When BaPtAuIn (space group R3m) is calculated with r2SCAN, the formation energy is -0.72 eV/atom.
We ran r2SCAN on Ag<sub>4</sub>IrY<sub>5</sub> (space group P4/mmm) and found that its formation energy is -0.44 eV/atom.
We ran r2SCAN on Cu<sub>5</sub>Gd<sub>3</sub>Tl<sub>2</sub>S<sub>8</sub> (space group Cm) and found that its formation energy is -1.19 eV/atom.
We ran r²SCAN+U on PuTl<sub>2</sub>CsBr<sub>6</sub> (space group P2<sub>1</sub>/c) and found that its formation energy is -1.61 eV/atom.
When Cd<sub>2</sub>RbF<sub>6</sub> (space group P-31m) is calculated with r2SCAN, the formation energy is -2.26 eV/atom.
We ran r2SCAN on Al<sub>4</sub>PdSi (space group R-3m) and found that its formation energy is -0.31 eV/atom.
We ran r²SCAN+U on Mn<sub>3</sub>YCa<sub>2</sub>O<sub>9</sub> (space group Pnma) and found that its formation energy is -2.73 eV/atom.
When Ga<sub>3</sub>Fe<sub>4</sub>V (space group Fmmm) is calculated with r2SCAN, the formation energy is -0.05 eV/atom.
When OsCoSrO<sub>6</sub> (space group P312) is calculated with r²SCAN+U, the formation energy is -1.71 eV/atom.
When SnPd<sub>2</sub>Sr (space group Pnma) is calculated with r2SCAN, the formation energy is -0.74 eV/atom.
We ran r2SCAN on AuRhTa<sub>6</sub> (space group Pm-3) and found that its formation energy is -0.21 eV/atom.
When FrEuI3 (space group Cmcm) is calculated with r²SCAN+rVV10, the formation energy is -1.83 eV/atom.